First-principles data

| Formula | Symmetry | Method | ΔEf [eV atom⁻¹] |
|---|---|---|---|
| TlInF₄ | C2/c, no. 15 | r²SCAN | -2.56 |
| K₃HgNi₂F₉ | P-3m1, no. 164 | r2SCAN+U | -2.49 |
| CaY5As6 | C2/m | r2SCAN+rVV10 | -1.71 |
| 6H-perovskite Ba₃CeRu₂O₉ | - | r²SCAN | -2.52 |
| SrMg2Pd3 | P6/mmm | r²SCAN | -0.61 |
| Ba₈NiAu₂ | C2/m, no. 12 | r2SCAN+rVV10 | -0.24 |
| Zn2InGa5 | Immm | r²SCAN | 0.08 |
| MgCdSe₂ | Cm, no. 8 | r2SCAN+rVV10 | -1.09 |
| Ca₂InBiN | P4/mmm, no. 123 | r²SCAN | -0.77 |
| C₆H₅N₂NaO₆ | C2, no. 5 | r2SCAN+rVV10 | -0.46 |
| YRu₆As₄ | P-6m2, no. 187 | r²SCAN | -0.50 |
| Zr₂CoSi | Pmc2₁, no. 26 | r²SCAN | -0.63 |